Simulation summary

crystal	space group	case	functional	remark	largest spin moment on one atom [μB]
La2FeScO6	P4/mmm	at 10 GPa	AM05	doubtful	2.118